Computed values

Crystal; Symmetry; Theory; Computed band gap [eV]
MnFe2Co; I4/mmm; DFT-r2SCAN; 0.0
double perovskite Ba2ZnMoO6; -; DFT-HSE06; 3.6